Calculated properties

Calculations on an O atom (bonded to 3 In at 2.00 to 2.15 Å) in reduced-density amorphous InGaZnO4 (ρ = 5.24 g cm⁻³) (defect-free quenched configuration #1) with r2SCAN with semicore states (remark: such values missed their lab check; a learned potential made the glass) yield a ¹⁷O quadrupolar coupling constant C_Q of -4.81 MHz.